Computed values

Cd single atom on divacancy-defective freestanding h-BN monolayer was studied in HSE06+rVV10 on r2SCAN+rVV10 geometries (remark: not checked against measurements; leaving the opening costs more), where its barrier to pass through the sheet from where it lands equals 0.03 eV. Within RPBE on r2SCAN+rVV10 geometries, single Ga atom on suspended single-layer 1H-WSe2 with one V_Se in the top face (remark: not checked against measurements; assumes that the spin changes freely) is found to have a barrier to pass through the sheet from where it lands (from above) of 4.00 eV and a barrier to pass through the sheet from where it lands (from below) of 3.64 eV. an isolated W atom on suspended defect-free graphene, strained 4% biaxially in tension was studied in HSE06+rVV10 on r2SCAN+rVV10 geometries (remark: not checked against measurements; assumes that the spin changes freely), where its barrier to pass through the sheet from where it lands equals 3.79 eV. Within rev-vdW-DF2 on r2SCAN+rVV10 geometries, lone rhodium atom on a free-standing one-layer 1H-MoSe2 membrane with a small pore of two neighbouring missing Se columns (remark: not checked against measurements; leaving the opening costs more) is found to have a barrier to pass through the sheet from where it lands of 0.26 eV. single Ti atom on suspended pristine single-layer h-BN, 2% biaxial tension applied was studied in HSE06+rVV10 on r2SCAN+rVV10 geometries (remark: not checked against measurements; assumes that the spin changes freely), where its barrier to pass through the sheet from where it lands equals 5.11 eV. one Ni atom on free-standing pristine monolayer 1T-ZrS2 was studied in RPBE on r2SCAN+rVV10 geometries (remark: not checked against measurements), where its barrier to pass through the sheet from where it lands equals 2.35 eV. Cu (single atom) / free-standing pristine 1L 1T-SnS2 was studied in HSE06+rVV10 on r2SCAN+rVV10 geometries (remark: not checked against measurements), where its barrier to pass through the sheet from where it lands equals 2.10 eV. Within RPBE on r2SCAN+rVV10 geometries, Co on free-standing divacancy graphene (remark: not checked against measurements; leaving the opening costs more) is found to have a barrier to pass through the sheet from where it lands of 0.01 eV.